Relaxed structures from a DFT study of Al on Ga's site near the interface of amorphous Al2O3 on amorphous InGaZnO4

They can include metastable forms and reference structures, such as a clean host or a free molecule. Learned potentials proposed many of the starting structures, and made any amorphous part.

A periodic cell (Al105Ga39In40O316Zn40), relaxed in HSE06:
540
Lattice="11 11 0 -11 11 0 0 0 25.6374" pbc="T T T"
O -3.423 9.463 0.216
O 7.578 9.462 0.217
O 0.26 9.905 0.227
O 0.263 20.904 0.227
Ga -2.696 3.754 0.301
Ga -2.696 14.752 0.303
In 2.585 3.951 0.486
In 2.586 14.952 0.485
O -5.301 7.196 0.638
O 5.7 7.194 0.639
Zn 6.909 11.225 0.648
Zn -4.092 11.224 0.651
Zn -7.458 11.546 0.666
Zn 3.539 11.547 0.663
In -1.595 9.069 1.047
In -1.593 20.07 1.046
Ga -5.312 5.312 1.065
O -2.017 5.327 1.075
In -0.044 6.13 1.147
In -7.422 7.52 1.06
In 3.578 7.52 1.057
O 1.39 7.708 1.108
Ga -5.313 16.31 1.067
O -2.019 16.326 1.078
In -0.046 17.13 1.145
O 1.39 18.707 1.109
O -5.161 14.22 1.171
O 5.837 14.222 1.167
O 3.835 5.399 1.277
O 3.836 16.399 1.279
O -1.92 2.684 1.611
Zn -0.01 2.881 1.614
O -7.661 9.807 1.577
O 3.337 9.81 1.578
O -7.944 13.21 1.635
O 3.054 13.21 1.633
O -1.918 13.683 1.612
Zn -0.008 13.882 1.615
O 0.387 0.952 1.722
O 0.386 11.951 1.722
Zn -9.539 9.64 1.819
Zn 1.459 9.639 1.819
O 0.92 4.468 2.182
O 0.92 15.471 2.182
O -5.193 11.284 2.317
O 5.812 11.285 2.318
O -1.343 7.529 2.518
O -2.194 10.555 2.485
O 8.809 10.556 2.483
O -1.339 18.529 2.516
Ga -5.184 13.104 2.566
Ga 5.816 13.105 2.562
O -4.619 5.568 2.853
Zn -2.558 5.795 2.929
O -4.621 16.566 2.855
Zn -2.557 16.796 2.933
O -6.704 7.702 3.069
O 4.294 7.702 3.066
Ga -0.629 11.285 3.086
Ga 10.373 11.284 3.085
Ga -8.15 13.019 3.434
Ga 2.85 13.019 3.433
Zn -2.143 2.855 3.521
O 0.411 9.716 3.488
In -6.725 9.878 3.457
In 4.272 9.878 3.458
Zn -2.144 13.854 3.521
O 0.415 20.718 3.489
O 1.068 6.71 3.698
O 1.075 17.713 3.703
O -3.831 13.041 3.813
O 7.168 13.047 3.812
Ga -0.251 7.967 3.949
O -6.393 13.66 3.88
O 4.607 13.662 3.876
Ga -0.247 18.969 3.946
Ga 1.355 4.867 3.964
Zn -5.997 15.67 3.982
Zn 5.003 15.672 3.977
Ga 1.359 15.87 3.964
In -3.614 10.904 4.136
In 7.384 10.905 4.129
O -8.093 11.343 4.12
O 2.906 11.345 4.125
O -1.7 4.55 4.262
Zn 2.886 7.11 4.257
In -4.985 7.33 4.287
In 6.014 7.329 4.284
O -1.7 15.547 4.265
Zn 2.891 18.114 4.269
O 1.647 3.002 4.368
O -4.971 9.387 4.404
O 6.027 9.386 4.402
O 1.646 14.004 4.363
O -0.881 1.451 4.483
O -0.881 12.449 4.486
O 3.216 5.176 4.559
O 3.218 16.177 4.562
O -3.109 6.906 5.012
Zn -9.385 10.177 5.035
Zn 1.609 10.175 5.032
O -3.108 17.903 5.005
O -8.024 8.828 5.129
O 2.968 8.823 5.121
O -2.251 10.074 5.513
O 8.747 10.073 5.506
Ga -5.3 13.401 5.511
Ga 5.706 13.404 5.503
O -4.825 15.201 5.527
O 6.175 15.205 5.524
Zn 0.133 2.959 5.68
O -0.375 8.109 5.741
Zn 0.131 13.96 5.673
O -0.376 19.111 5.738
O 0.859 4.914 5.883
O -4.429 11.875 5.944
O 6.574 11.876 5.937
O 0.861 15.914 5.884
In -2.756 5.01 5.955
In -2.76 16.009 5.956
O -5.946 6.842 6.124
O 5.057 6.838 6.12
In 2.79 4.039 6.372
In 2.791 15.039 6.374
In -1.227 11.541 6.497
In 9.772 11.541 6.489
In -2.347 8.23 6.573
O -6.862 13.327 6.59
O 4.141 13.328 6.583
In -2.347 19.23 6.566
Zn 0.283 6.545 6.727
O -10.177 10.74 6.726
O 0.824 10.736 6.727
Zn 0.28 17.546 6.72
In -7.129 8.303 6.936
In 3.864 8.296 6.926
O -1.267 2.602 7.036
O -1.267 13.603 7.038
Zn -8.254 11.949 7.124
Zn 2.746 11.944 7.106
O 1.494 2.543 7.196
O 1.495 13.539 7.187
O -6.847 10.4 7.302
O 4.156 10.399 7.282
Zn -5.366 5.402 7.386
O -1.608 6.311 7.37
Zn -5.37 16.404 7.395
O -1.609 17.311 7.368
O 1.731 7.698 7.626
O 1.73 18.704 7.617
In -4.626 10.825 7.678
In 6.379 10.82 7.667
O -3.568 4.437 7.786
O -3.94 8.819 7.812
O 7.064 8.817 7.807
O -3.57 15.441 7.788
Ga 0.823 9.312 7.927
Ga 0.824 20.32 7.929
O 3.983 4.505 8
O 3.99 15.499 8.003
O -2.56 11.428 8.159
O 8.444 11.426 8.153
In -2.912 13.565 8.514
In 8.092 13.561 8.512
Ga -6.585 13.737 8.571
Ga 4.419 13.723 8.557
O -0.861 9.067 8.664
O -4.918 12.904 8.666
O 6.086 12.891 8.656
O -0.861 20.069 8.661
In 0.247 3.03 8.821
In 0.244 14.026 8.812
Zn -2.443 5.517 9.015
O -6.8 8.332 9.03
O 4.207 8.336 9.006
Zn -2.442 16.519 9.015
O -7.658 12.181 9.122
O 3.342 12.171 9.107
Ga -7.11 10.228 9.195
Ga 3.894 10.229 9.172
O -5.081 6.115 9.281
O 5.914 6.114 9.29
O -9.019 9.783 9.357
O 1.986 9.779 9.352
O -0.03 12.099 9.547
O -0.027 1.106 9.562
O -1.56 3.797 9.638
Zn 2.268 7.625 9.61
In -4.703 8.142 9.648
In 6.292 8.141 9.64
O -1.56 14.798 9.636
Zn 2.255 18.596 9.581
O -5.296 10.387 9.787
O 5.703 10.381 9.785
O 1.66 3.925 10.025
In -1.626 10.93 9.997
In 9.377 10.928 9.988
O 1.661 14.904 10.019
Zn -9.321 11.528 10.15
Zn 1.675 11.526 10.133
O -2.668 7.061 10.232
Ga -1.01 7.913 10.16
O -2.677 18.065 10.227
Ga -1.015 18.912 10.156
Ga 4.691 5.329 10.4
O 0.492 6.936 10.41
O 4.513 14.441 10.373
O -6.496 14.471 10.383
Ga 4.701 16.299 10.374
O 0.484 17.929 10.401
Zn -4.856 12.239 10.561
Zn 6.143 12.235 10.556
O -2.905 12.505 10.596
O 8.093 12.501 10.591
O 3.262 6.515 10.819
O 3.221 17.434 10.769
Ga 2.859 3.05 11.2
Ga 2.863 14.031 11.19
O -1.246 9.378 11.325
O -1.259 20.377 11.317
In 1.171 5.338 11.621
In 1.185 16.329 11.611
In -1.809 2.841 11.743
O -8.819 12.44 11.726
O 2.182 12.421 11.715
In -1.809 13.851 11.742
O 3.394 9.274 11.854
O -7.616 9.367 11.866
O -5.557 5.935 12.035
O 5.42 5.995 12.05
Zn -3.453 6.272 11.979
Ga -6.775 7.522 11.99
Al 4.236 7.524 12.012
O -5.105 8.487 11.957
O 5.838 8.466 11.969
Zn -3.474 17.277 11.976
O -5.745 12.222 12.241
O 5.249 12.199 12.236
O -0.06 3.694 12.268
O -0.059 14.696 12.267
O -2.888 4.515 12.403
Zn -6.008 10.336 12.427
Zn 4.976 10.314 12.4
O -2.893 15.524 12.398
O 2.833 4.299 12.517
O 2.839 15.268 12.516
O -0.867 1.092 12.802
O -0.869 12.089 12.799
Ga 0.954 1.274 13.075
Ga -1.196 8.938 13.124
Ga 0.956 12.261 13.068
Ga -1.218 19.935 13.115
O -2.697 7.758 13.22
O -2.721 18.762 13.21
Ga -8.716 9.113 13.348
Ga 2.303 9.082 13.344
O 0.557 8.265 13.446
Zn 4.354 15.898 13.441
O 0.539 19.279 13.435
Zn 4.342 4.95 13.45
O 3.382 7.342 13.52
O 3.266 18.357 13.523
O 0.57 5.616 13.661
Ga 5.933 13.023 13.692
Ga -5.073 13.056 13.696
O 0.597 16.612 13.654
Ga -4.31 8.435 13.768
Ga 6.661 8.428 13.761
O -3.22 13.189 13.783
O 7.783 13.175 13.777
O 1.558 10.739 13.909
O -9.459 10.754 13.931
O 5.869 14.827 14.023
O -5.134 14.858 14.02
Al -3.251 4.049 14.064
Al 0.053 3.994 14.055
O -4.756 10.182 14.079
O 6.233 10.178 14.076
Al 0.066 14.994 14.056
Al -3.245 15.061 14.063
O 1.02 2.547 14.348
O 1.021 13.533 14.34
O -1.502 9.935 14.614
O 9.486 9.935 14.605
Al 0.637 6.974 14.682
Al 0.652 17.98 14.66
O -1.56 3.803 14.849
In -1.698 12.07 14.792
In 9.303 12.065 14.795
O -1.552 14.809 14.845
O -3.529 5.573 15.042
O -7.891 9.227 15.123
O 3.109 9.213 15.115
O -3.518 16.573 15.052
O -5.254 7.605 15.225
O 5.757 7.596 15.241
Al -7.352 7.505 15.335
Al 3.666 7.495 15.336
O 4.14 5.689 15.386
O 5.318 12.444 15.379
O -5.684 12.454 15.376
O 4.134 16.697 15.355
O -0.801 7.235 15.639
O -0.796 18.233 15.611
O 1.989 6.765 15.74
Al -9.051 10.437 15.674
Al 1.955 10.432 15.655
Al -4.818 10.934 15.675
Al 6.184 10.923 15.675
Al -5.165 5.684 15.829
O 3.083 14.404 15.85
Al -5.156 16.674 15.836
O 1.98 17.771 15.756
O 3.078 3.403 15.86
Al 1.41 2.529 16.099
O 0.671 4.269 16.131
Al 2.462 5.048 16.108
Al -2.373 6.492 16.073
Al -1.167 8.975 16.082
Al 1.416 13.523 16.09
O 0.677 15.265 16.111
Al 2.458 16.048 16.099
Al -2.355 17.489 16.072
Al -1.165 19.969 16.059
O -3.179 11.32 16.221
O 7.822 11.313 16.222
O -8.758 12.001 16.326
O 2.249 11.995 16.314
O 8.201 8.243 16.385
O -2.815 8.253 16.37
O 0.477 9.66 16.378
Al -6.398 13.759 16.427
Al 4.606 13.757 16.419
O 0.466 20.661 16.387
O -0.467 1.873 16.462
O -0.462 12.872 16.459
Al -1.168 3.574 16.669
Al -1.163 14.574 16.665
O 5.539 9.745 16.802
O -5.47 9.754 16.799
O -5.236 15.088 16.787
O 5.755 15.098 16.781
Al -4.493 8.218 16.931
Al 6.519 8.21 16.937
O -2.071 5.136 17.202
O -2.908 13.806 17.248
O 8.081 13.8 17.248
O -2.058 16.139 17.207
O -7.033 7.663 17.299
O 3.965 7.663 17.303
O -4.334 6.39 17.359
O -4.33 17.379 17.371
Al -3.71 4.312 17.625
Al -3.702 15.316 17.629
O -8.274 10.161 17.702
O 2.736 10.162 17.701
Al -6.81 9.311 17.848
Al 7.901 12.146 17.777
Al -3.097 12.152 17.777
O 2.524 5.218 17.876
Al 4.197 9.308 17.851
O -6.703 12.928 17.937
O 4.303 12.929 17.933
O 2.527 16.213 17.868
O 1.538 2.579 18.076
Al 0.993 9.581 18.086
Al 2.641 12.051 18.147
O 1.545 13.575 18.066
Al 0.983 20.58 18.098
Al -8.367 12.054 18.155
Al 2.739 6.881 18.344
Al 2.736 17.877 18.338
O -0.682 3.511 18.505
O -0.67 14.511 18.502
Al -0.112 1.791 18.65
Al 1.144 4.31 18.629
O 1.376 7.947 18.572
O -0.811 9.091 18.551
Al -0.107 12.788 18.64
Al 1.153 15.304 18.634
O 1.378 18.946 18.574
O -0.803 20.091 18.581
O -4.275 8.49 18.714
O 6.732 8.486 18.72
O -4.509 11.536 18.651
O 6.49 11.53 18.653
O -1.67 11.809 18.749
O -10.13 11.206 18.84
O 0.871 11.202 18.833
O 9.328 11.809 18.754
O 0.111 5.75 18.89
O 0.122 16.747 18.902
Al -3.798 6.781 19.144
Al -1.545 5.049 19.211
Al -1.537 16.046 19.214
Al -3.792 17.777 19.151
O -3.538 4.742 19.332
O -2.062 6.834 19.326
Al -0.308 7.437 19.274
O -3.531 15.738 19.338
O -2.055 17.829 19.333
Al -0.304 18.436 19.284
Al -5.881 12.507 19.476
Al 5.121 12.506 19.474
O -6.452 9.35 19.632
O 4.552 9.347 19.635
Al -1.516 10.3 19.648
Al 9.483 10.303 19.66
Al -4.621 9.966 19.79
Al 6.381 9.963 19.794
O -7.66 11.884 19.892
O 3.344 11.883 19.887
O 3.468 17.74 19.947
O 3.468 6.742 19.952
O 1.868 4.253 20.344
O 1.879 15.245 20.343
O -5.047 6.388 20.353
O 5.955 6.385 20.356
O 0.453 12.914 20.446
O 0.448 1.917 20.454
O -3.005 10.166 20.497
O 7.993 10.168 20.506
O -5.016 13.803 20.457
O 5.986 13.803 20.456
Al -6.151 7.766 20.736
Al 4.851 7.764 20.74
Al -10.032 11.202 20.725
Al 0.97 11.199 20.718
Al -4.845 15.622 20.791
Al 6.154 15.624 20.789
O -1.234 4.711 20.941
O -8.942 9.759 20.853
O 2.062 9.759 20.851
Al -7.251 10.465 20.945
Al 3.753 10.466 20.944
O -5.428 11.353 20.881
O 5.572 11.353 20.883
O -1.229 15.704 20.944
O 0.104 7.476 21.001
O 0.104 18.475 21.011
Al 2.949 5.476 21.057
O -0.559 10.371 21.081
Al 2.952 16.475 21.054
O -0.563 21.379 21.093
Al 1.298 3.007 21.472
O -4.8 8.786 21.45
O 6.202 8.784 21.456
Al 1.301 14.002 21.471
O 4.373 4.572 21.639
O 4.376 15.571 21.638
Al 0.056 5.781 21.803
Al 1.66 8.172 21.768
Al -4.402 12.664 21.814
Al 6.599 12.664 21.813
Al 0.059 16.777 21.807
Al 1.659 19.171 21.771
O -7.385 8.252 21.999
O 3.616 8.251 22.001
O 1.824 6.286 22.149
Al -3.409 9.62 22.126
Al 7.591 9.619 22.132
O 1.828 17.283 22.148
O -2.74 13.346 22.247
O 8.261 13.346 22.247
O -3.814 4.854 22.304
O -3.815 15.853 22.306
Al -2.128 4.201 22.389
Al -2.129 15.199 22.39
O -10.005 11.467 22.538
O 0.992 11.467 22.531
O -8.315 13.458 22.501
O 2.688 13.453 22.499
O 0.435 3.981 22.632
O 0.443 14.979 22.633
O -7.139 10.937 22.751
O 3.861 10.935 22.752
Al -0.397 10.239 22.866
Al -6.858 14.362 22.911
Al 4.143 14.361 22.91
Al -0.396 21.24 22.874
O -1.945 9.075 22.982
O 9.056 9.074 22.987
O -4.007 11.107 22.999
O 6.993 11.107 23.003
O -1.213 5.94 23.082
O -5.394 13.389 23.124
O 5.606 13.389 23.124
O -1.212 16.936 23.085
O 0.759 8.855 23.269
Al -8.537 11.854 23.304
Al 2.461 11.85 23.3
O 0.761 19.855 23.272
O -5.962 6.459 23.599
O 5.037 6.459 23.601
Al -6.851 7.922 23.625
Al 4.149 7.922 23.626
Al -4.42 5.76 23.708
Al -5.65 10.843 23.718
Al 5.349 10.842 23.719
Al -4.421 16.759 23.71
Al -1.717 7.462 23.753
Al -1.716 18.46 23.754
Al -2.304 12.723 23.863
Al 8.696 12.723 23.863
O -1.689 3.543 24.197
O -3.414 7.163 24.183
O -5.633 9.137 24.234
O 5.367 9.136 24.236
O -1.014 11.527 24.174
O 9.986 11.528 24.178
O -1.689 14.541 24.196
O -3.414 18.161 24.185
Al 0.098 3.924 24.323
Al 0.099 14.922 24.322
O -6.938 14.474 24.677
O 4.061 14.475 24.675
O 2.832 8.056 24.756
O 2.833 19.054 24.757
Al 1.041 8.394 25.003
O -8.862 11.53 24.961
O 2.134 11.528 24.957
Al -5.286 13.645 25.019
Al 5.713 13.644 25.017
Al 1.043 19.393 25.004
O -4.306 4.616 25.102
O -4.308 15.613 25.103
O 1 5.12 25.218
O -0.733 7.659 25.22
Al -4.443 8.219 25.178
Al 6.557 8.218 25.18
O -5.808 11.811 25.212
O 5.191 11.811 25.213
O -3.499 12.957 25.174
O 7.5 12.958 25.174
O 1 16.119 25.217
O -0.732 18.658 25.22
O 0.566 2.561 25.327
O 0.565 13.56 25.328
Al 0.429 0.736 25.49
Al 0.427 11.735 25.489
